DFT results

Task: estimate the transition-state theory on r2SCAN+rVV10 result for the reaction O-H* + SiH3(nBu) → O-SiH2(nBu)* + H2 (SiH3(nBu) = butylsilane) on amorphous SiO2 with 4.1×10¹⁴ OH/cm² (in-plane cell area 1.45 nm², pressure of the gas 10 Pa) (remark: this method missed its lab check on sticking probabilities; one patch of a glass that a learned potential made; the slab has a lower form).
Answer: log10 of the net rate per site in s⁻¹, ignoring competing reactions (150 °C) -10.3, log10 of the net rate per site in s⁻¹, ignoring competing reactions (250 °C) -8.8, log10 of the net rate per site in s⁻¹, ignoring competing reactions (350 °C) -7.7 and log10 of the net rate per site in s⁻¹, ignoring competing reactions (450 °C) -6.8

Task: estimate the DD-r2SCAN + one-dimensional multiphonon theory with HSE06 coupling result for the complex formed by Si-site Ge and a N vacancy defect in β-Si3N4 (3-fold Si-coordinated N site, mean distance 1.73 Å, total magnetic moment 1 μB for q = 0 and 0 μB for q = -1, metastable configuration for q = -1) (remark: other routes probably dominate; such values missed their lab check badly, and real capture can be far faster).
Answer: direct multiphonon capture cross-section at 300 K (hole capture at charge -1) 2.9e-24 cm²

Task: estimate the LAK on r2SCAN geometries result for an H atom (neighbours Ga at 1.55 Å (which has 4 O); nearest O at 2.33 and 2.43 Å) at interstitial H (charge -1; as H on metal; nearest metals Ga at 1.5 Å, Zn at 2.6 Å, Ga at 3.0 Å, Ga at 3.0 Å and Ga at 3.1 Å) in amorphous 1:3:2 indium-gallium-zinc oxide (remark: such values missed their lab check, which had only other elements; a learned potential made the glass; usually not the lowest form at this charge).
Answer: quadrupole coupling C_Q of ²H 0.080 MHz and field-gradient asymmetry η 0.07

Q: What does scalar-relativistic MP2 give for a single gas-phase pair of neutral He and Rb atoms (lowest state found, impact parameter b = 0, vs. E_cm) (remark: not checked against measurements)?
A: The distance of closest approach (at 1000 eV) is 0.2452 Å and the distance of closest approach (at 3000 eV) is 0.1396 Å.

Q: What does optB88-vdW//rev-vdW-DF2 give for H loss from SiHBr2* to give SiBr2* and H* on the Si-terminated (210) facet of TiSi (axis convention b < c < a) (remark: the same calculation in rev-vdW-DF2 missed its lab check)?
A: The activation barrier from the adsorbed reactant is 0.69 eV.

Q: What does binary-encounter-Bethe (BEB) theory on Hartree-Fock orbitals with an ωB97M-V threshold give for gaseous ZnCl2(OH2) (name: aquadichlorozinc) (remark: not checked against measurements)?
A: The total electron-impact ionization cross section at 12 eV is 0.218 Å², the total electron-impact ionization cross section at 15 eV is 1.75 Å², the total electron-impact ionization cross section at 20 eV is 4.24 Å², the total electron-impact ionization cross section at 30 eV is 7.61 Å², the total electron-impact ionization cross section at 50 eV is 10.5 Å² and the total electron-impact ionization cross section at 70 eV is 11.2 Å².

Task: estimate the detailed balance with unit sticking on RPBE//rev-vdW-DF2 result for the H2 adsorbate on W(110) (remark: the same calculation in rev-vdW-DF2 missed its lab check on binding energies).
Answer: log10 of the desorption rate constant in s⁻¹ (200 °C) 12.3, log10 of the desorption rate constant in s⁻¹ (300 °C) 12.6 and log10 of the desorption rate constant in s⁻¹ (400 °C) 12.8

Q: What does HSE06 give for O-site As in monoclinic HfO2 [P21/c, No. 14] (4-fold Hf-coordinated O site, mean distance 2.20 Å, total magnetic moment 0 μB for q = +5 and 1 μB for q = +4, metastable configuration for q = +5) (remark: it has rearranged away from the named sites; one charge is never the lowest (negative U); an unsure charge correction; the host also self-traps holes; such barriers missed their lab check, and real ones can be far lower)?
A: The classical capture barrier from the configuration-coordinate curves (hole capture at charge +4) is 0.00 eV and the Marcus capture barrier (hole capture at charge +4) is 0.05 eV.

Task: estimate the r²SCAN result for the N interstitial in ZnGaInO4 [P2/m, No. 10] (Ga and Zn ordered in rows, charge +2, C1 symmetry, atom: the defect's N, with 2 O and 1 In as neighbours) (remark: further local modes may be missing).
Answer: single-atom (Einstein) wavenumber (stiffest axis, with all other atoms held) 994 cm-1, single-atom (Einstein) wavenumber (middle axis, with all other atoms held) 791 cm-1 and single-atom (Einstein) wavenumber (softest axis, with all other atoms held) 210 cm-1

Q: What does PBEsol ΔSCF on r2SCAN+rVV10 geometries give for an O atom (in MoO2; bonded to Mo, and to Zn of the surface; one of 2 alike) of the adsorbed product of the step MoO2Cl* → MoO2* + Cl* (earlier: MoO2Cl2 dissociates at its bond to Cl) on pristine wurtzite ZnO(10-10) (adsorbate coverage of 0.75 per nm²) (remark: its lab check passed, but had no case like this; the product may have lower forms)?
A: The core-level O 1s binding energy (from the vacuum level of the adsorbate-free surface, calibrated to one measured line) is 535.31 eV and the core-level O 1s binding-energy shift (relative to the substrate's own line) is -0.30 eV.

Q: What does PBEsol on rescaled r2SCAN geometries give for an isolated [110] nanowire with a diameter of 1.15 nm, made of AlNi [Pm-3m, No. 221] (Al18Ni18 per period, 36 atoms in total) (remark: functionals differ widely on its moments; its moments gain little, and may vanish with more k-points)?
A: The density of states at the Fermi level is 0.713 states/(eV atom).

Q: What does CCSD(T)//PBE0-D3(BJ) give for the gas-phase reaction Al(OiPr)3 + H2O → Al(OH)(OiPr)2 + iPrOH (remark: not checked against measurements)?
A: The reaction enthalpy at 298 K is 2.4 kJ/mol.

Task: estimate the ωB97M-V//r2SCAN+rVV10 result for atomic Cl adsorbed on GaAs(100)-(2×2), ending in As dimers with one H each (0.78 adsorbates per nm²) (remark: not checked against measurements; a bond of the surface opens).
Answer: adsorption energy (negative if bound) -2.11 eV and adsorption energy (against half a free Cl2 molecule) -0.86 eV

Q: What does HSE06 on r2SCAN geometries give for an O atom (bonded to 2 In and 1 Zn; 3.16 Å from the defect) at interstitial H (charge -1; as a hydroxyl; nearest metals In at 2.5 Å, Zn at 2.5 Å, In at 2.6 Å, In at 2.6 Å and Zn at 2.7 Å) in amorphous In-Ga-Zn oxide (In:Ga:Zn = 2:1:1) (remark: such values missed their lab check; a learned potential made the glass; metals trap two of the electrons, and in HSE06 such forms are almost never as stable as charge +1)?
A: The quadrupole coupling C_Q of ¹⁷O is 4.17 MHz.

Task: estimate the r2SCAN on r2SCAN+rVV10 geometries result for intact adsorbed RuCp2 on Ir(111) with a quarter monolayer of O adsorbed at fcc hollows in a (2×2) pattern (adsorbate coverage of 0.98 per nm²) (remark: partly dissociated, with a bond stretched by over 18%).
Answer: work function with the adsorbate 3.69 eV

Q: What does scalar-relativistic CCSD(T) give for a single gas-phase pair of neutral Zr and Xe atoms (energies in the center-of-mass system, classical scattering by the repulsive branch of the lowest state identified) (remark: not checked against measurements)?
A: The momentum-transfer cross section (at 100 eV) is 6.01 Å², the momentum-transfer cross section (at 300 eV) is 3.65 Å², the momentum-transfer cross section (at 1000 eV) is 1.93 Å² and the momentum-transfer cross section (at 3000 eV) is 1.03 Å².

Task: estimate the r2SCAN+rVV10 result for a free-standing (-111) film of 5 cation layers cut from monoclinic (P21/c) Hf0.5Zr0.5O2 (Hf and Zr in alternate planes, at -3% biaxial strain, bare) (remark: not checked against measurements).
Answer: spacing between cation layers 1 and 2 (counted from the face with the higher vacuum level) 3.202 Å, spacing between cation layers 2 and 3 (counted from the face with the higher vacuum level) 3.197 Å, spacing between cation layers 3 and 4 (counted from the face with the higher vacuum level) 3.198 Å and spacing between cation layers 4 and 5 (counted from the face with the higher vacuum level) 3.204 Å

Task: estimate the PBEsol result for Heusler InPd2Y (cell and coordinates from the r²SCAN meta-GGA) (remark: the lattice has imaginary phonons at 295 K in one or more functionals).
Answer: ballistic conductance per area (across the (001) plane) 0.670 ×10¹⁵ S/m², ballistic conductance per area (across the (110) plane) 0.717 ×10¹⁵ S/m² and ballistic conductance per area (across the (111) plane) 0.756 ×10¹⁵ S/m²

Task: estimate the r2SCAN+rVV10 result for HfO2:Gd (12.5 cat%) in the monoclinic P21/c phase with compensating V_O on 3.12% of sites (fully relaxed, single Hf28Gd4O62 SQS) (remark: not checked against measurements).
Answer: Hill bulk modulus 189 GPa and Hill shear modulus 92 GPa

Task: estimate the r²SCAN result for a Zn atom (bonded to 4 O at 1.91 to 2.02 Å) in amorphous 2:1:2 indium-gallium-zinc oxide (defect-free quenched configuration #3) (remark: such values missed their lab check; a learned potential made the glass).
Answer: quadrupole coupling C_Q of ⁶⁷Zn 19.8 MHz and field-gradient asymmetry η 0.54

Task: estimate the r2SCAN+rVV10 result for a S monomer on Mo(110) (remark: this method missed its lab check on barriers).
Answer: hopping diffusion barrier in the easiest direction 0.716 eV

Task: estimate the r2SCAN + a wind-force scattering model result for the vacancy-mediated jump of one Pt solute atom into an adjacent vacant Ru site in Ru [P63/mmc, No. 194] (2.7 Å hop along (1, 1, 0) in fractional coordinates) (remark: this method missed its lab check; its sign is often wrong in transition metals).
Answer: electron-wind coefficient K, the wind's effective charge times the resistivity (negative if pushed along the electron flow) (current along the jump) -29 μΩ cm

Q: What does ωB97M(2) with measured sublimation enthalpies and rev-vdW-DF2's formation energy of the solid give for the reaction NiCp(NO)(g) + 4 SiH3Cl(g) → NiSi2(s) + 1/3 CpH(g) + 2 SiCl2(g) + 2/3 C2H2(g) + HCN(g) + CO(g) + 19/3 H2(g) (remark: the same calculation in ωB97M-V missed its lab check)?
A: The reaction enthalpy at 298 K is 2.75 eV.

Q: What does r2SCAN with HSE06 band edges give for the Cu interstitial in tetragonal ZrO2 (remark: a further charge may be stable; a lower state may be missing)?
A: The highest stable charge is 3 e and the lowest stable charge is -1 e.

Q: What does optB88-vdW//rev-vdW-DF2 give for the reaction RhCp(CO)2* + O* → RhCp(CO)* + CO2* on Rh(111) precovered with 5.1 O per nm² (slab cell with a surface area of 1.57 nm²) (remark: the same calculation in rev-vdW-DF2 missed its lab check on clean surfaces' barriers; the barrier may be too high, as the path starts above the reactants' lowest state)?
A: The activation barrier from the separately adsorbed reactants is 1.38 eV.

Task: estimate the rev-vdW-DF2//r2SCAN+rVV10 result for the reaction SiH2Cl2(g) → SiHCl2* + H* (dissociative adsorption) at the two atoms of one dimer (bare Si and bare Si) on clean Si(001)-2×1, calculated in a cell of four dimers (1.18 nm² cell) (remark: not checked against measurements).
Answer: adsorption energy before reaction (negative if bound) -0.43 eV and reaction energy (from the separated reactants to the product) -2.27 eV

Task: estimate the r2SCAN-D4//rev-vdW-DF2 result for solid Ga(dmap)2(Me) (2 formula units per primitive cell of the P-1 molecular crystal) (remark: the same calculation in rev-vdW-DF2 missed its lab check on differences between like compounds; melting and decomposition are ignored; this method overstates metal-organics' vapor pressures, on average over tenfold).
Answer: log10 of the vapor pressure in Pa (25 °C) -0.1, log10 of the vapor pressure in Pa (50 °C) 1.2, log10 of the vapor pressure in Pa (100 °C) 3.3, log10 of the vapor pressure in Pa (150 °C) 4.8 and sublimation temperature at a vapor pressure of 1 Torr 344 K

Task: estimate the ωB97M-V//ωB97X-D3(BJ) result for the gas-phase dissociative ionization e⁻ + SiMe2(OH)2 → SiMe2(OH)⁺ + OH + 2 e⁻ (remark: not checked against measurements).
Answer: thermochemical threshold energy at 0 K 11.81 eV

Q: What does PBEsol give for anatase TiO2 with 2 Sc for Ti and 2 Sb for Ti in 8 formula units (lowest arrangement found, stress-free) (remark: the same calculation in r2SCAN+rVV10 missed its lab check; these methods wrongly put other TiO2 phases below rutile)?
A: The energy relative to the rutile phase is 12.0 meV per formula unit.

Q: What does HSE06 give for As on Si's site next to a vacancy of Si in 4H-SiC [P63mc] (4H polytype, charge -2, spin 1/2, on the quasi-cubic site of Si and the quasi-cubic site of Si, about C1 symmetry, nucleus: As with 4 C at 1.81 to 1.96 Å, part of the defect, 4.87 Å from the atom with the most spin)?
A: The quadrupole coupling eQVzz/h of ⁷⁵As is -88.3 MHz, the field-gradient asymmetry η is 0.09, the net spin on the atom (in its Voronoi cell) is 0.002 electrons and the net d spin on the atom (in its PAW sphere) is 0.001 electrons.

Q: What does transition-state theory on r2SCAN+rVV10 give for the reaction [CH3O]* + Hf(NMe2)4 → NMe2* + [CH3O]Hf(NMe2)3 (Hf(NMe2)4 = tetrakis(dimethylamido)hafnium) at a full inhibitor layer of trimethoxy(propyl)silane (bound by Si(nPr)(OMe)3 → SiC5H13O2* + CH3O*; 1.7 per nm²) on bare TiN(100) slab (in-plane cell area 1.78 nm², pressure of the gas 10 Pa) (remark: not checked against measurements; an unconfirmed saddle; its electronic state is in doubt; other bonds change too; the separated products may be too high; with estimated vibrations)?
A: The log10 of the net rate per site in s⁻¹, ignoring competing reactions (150 °C) is -10.9, the log10 of the net rate per site in s⁻¹, ignoring competing reactions (250 °C) is -10.3 and the log10 of the net rate per site in s⁻¹, ignoring competing reactions (350 °C) is -9.8.

Task: estimate the r²SCAN result for a Ga atom (bonded to 5 O; 3.39 Å from the defect) at an O vacancy holding one H (charge +1; as H on metal; the missing O was bonded to 3 Ga; nearest metals Ga at 1.9 Å, Ga at 2.2 Å, Ga at 2.3 Å, Ga at 3.3 Å and Ga at 3.7 Å) in amorphous Ga2O3 (remark: such values missed their lab check; a learned potential made the glass).
Answer: quadrupole coupling C_Q of ⁷¹Ga -22.5 MHz and field-gradient asymmetry η 0.27